Simulation summary

Compound  Method  Remark  Electronic dielectric constant  ε_static
amorphous Hf54Al46 oxynitride with 44% N  r2SCAN+rVV10  a learned potential made the glass  4.84  18.3